| Crystal | Space group | Case | Functional | Remark | Energy of substitution [eV] |
|---|---|---|---|---|---|
| Mg3SSe2 | Cc, no. 9 | Cl dopant on a S site, 1 out of 6 | PET-MAD-S 1.6 (machine-learned potential) | - | 0.3 |
| Rh2CuAl | Fm-3m | Mn substituting for Cu, 1 in 8 | DFT-r2SCAN | - | -1.3 |
| ZnSnAsSb | I212121 | In substituting for Sn, 1 in 8 | N12 | - | 0.2 |
| RaB2SnO6 | R-3, no. 148 | Zr dopant on a Sn site, 1 out of 7 | PET-MAD-S 1.6 (machine-learned potential) | - | -5.7 |
| Cd3Hg2SeTe4 | R3m, no. 160 | Cl dopant on a Te site (next to 1 Cd and 3 Hg), 1 out of 16 | DFT-PBEsol | doubtful: it includes the strain energy of another functional's geometry | 0.0 |
| indium gallium aluminum arsenide In2GaAl3As6 | P1, no. 1 | Si dopant on a Ga site, 1 out of 4 | r2SCAN+SOC | doubtful: it includes the strain energy of another functional's geometry | 1.7 |
| ordered Cd0.5Hg0.5Te | P3m1, no. 156 | Au dopant on a Hg site (site 2 of 2), 1 out of 8 | TM | doubtful: it includes the strain energy of another functional's geometry | 0.8 |
| Ta5VSn2 | P-4m2 | Mo substituting for V, 1 in 4 | OFR2 | doubtful: it includes the strain energy of another functional's geometry | -0.2 |
| intermetallic Mg3Au2In | Pmc21, no. 26 | Zn dopant on an In site, 1 out of 4 | DFT-PBEsol | doubtful | 0.2 |
| CsLi2BiBr6 | R-3 | Ge substituting for Bi, 1 in 4 | BLYP | doubtful: it includes the strain energy of another functional's geometry | 1.5 |
| KGeTaS5 | P-1 | Zr substituting for Ta, 1 in 6 | r2SCAN+rVV10 | doubtful: it includes the strain energy of another functional's geometry | -0.5 |
| tantalum molybdenum nitride TaMoN | P4/nmm, no. 129 | Sb dopant on a Ta site, 1 out of 8 | AM05 | doubtful: it includes the strain energy of another functional's geometry | 4.8 |
| AlB2-type YSi2 | - | Pd dopant on a Si site, 1 out of 16 | DFT-r2SCAN | - | -3.0 |
| Ge7S3SeTe3 | P1, no. 1 | Sn dopant on a Ge site (site 3 of 7), 1 out of 14 | WC | doubtful: it includes the strain energy of another functional's geometry | 0.1 |
| intermetallic SrCa2LaIr | P2/m, no. 10 | Fe dopant on an Ir site, 1 out of 6 | DFT-PBEsol | - | 2.3 |
| intermetallic AgCuIn4 | Cccm, no. 66 | Li dopant on a Cu site, 1 out of 6 | DFT-HSE06 | - | -0.5 |
| MnC4N6 | P42/mnm, no. 136 | P dopant on a N site (next to 1 C), 1 out of 24 | DFT-HSE06 | not the ground state | 1.7 |
| Cd2Sn2P3Sb | C2, no. 5 | Si dopant on a P site (site 2 of 2), 1 out of 12 | PET-MAD-S 1.6 (machine-learned potential) | - | 1.2 |
| Cs3SO4F | P-43m, no. 215 | Se dopant on a F site, 1 out of 4 | mBEEF | doubtful: it includes the strain energy of another functional's geometry | 6.1 |
| zinc-blende GaAs | - | In dopant on a Ga site, 1 out of 27 | GAM | - | 0.5 |
| protactinium arsenide Pa3As4 | I-43d, no. 220 | Sb dopant on an As site, 1 out of 16 | mBEEF | doubtful: it includes the strain energy of another functional's geometry | 1.1 |
| AlB2-type MgB2 | P6/mmm, no. 191 | F dopant on a B site, 1 out of 48 | DFT (LDA) | doubtful: it includes the strain energy of another functional's geometry | -1.6 |
| TaMoS3Te | Pm, no. 6 | As dopant on a S site (site 1 of 6), 1 out of 12 | DFT-r2SCAN | doubtful: it includes the strain energy of another functional's geometry | 1.8 |
| Hg3SSe2 | Cm, no. 8 | Zn dopant on a Hg site (next to 1 S and 3 Se), 1 out of 18 | DFT-HSE06 | - | -1.1 |
| zirconium tin germanide Zr5SnGe2 | Fmmm, no. 69 | Zn dopant on a Sn site, 1 out of 4 | WC | doubtful: it includes the strain energy of another functional's geometry | 1.7 |
| InAlAsSb | R3m, no. 160 | Zn dopant on an Al site, 1 out of 7 | SevenNet-l3i5 (machine-learned potential) | - | 0.1 |
| iron aluminum silicide Fe3Al2Si3 | P-1, no. 2 | Ta dopant on a Fe site (12-fold site), 1 out of 12 | vdW-DF | doubtful: it includes the strain energy of another functional's geometry | 2.5 |
| Y2PtZn5 | P21/m | Ni substituting for Zn (9-fold site), 1 in 20 | DFT-r2SCAN | - | 0.2 |
| lanthanum gold zinc germanide LaAuZn2Ge | I4mm, no. 107 | Ni dopant on an Au site, 1 out of 5 | DFT-PBEsol | - | 0.5 |
| Sc8As3SeS4 | R-3m, no. 166 | Sn dopant on an As site, 1 out of 6 | DFT-r2SCAN | - | 2.5 |
| BaZnP2O7 | P-1, no. 2 | Hg dopant on a Zn site, 1 out of 4 | r2SCAN+D3(BJ)-ATM | doubtful: it includes the strain energy of another functional's geometry | 2.9 |
| kesterite Cu2ZnGeS4 | I-4, no. 82 | Si dopant on a Ge site, 1 out of 4 | DFT-r2SCAN | - | -0.9 |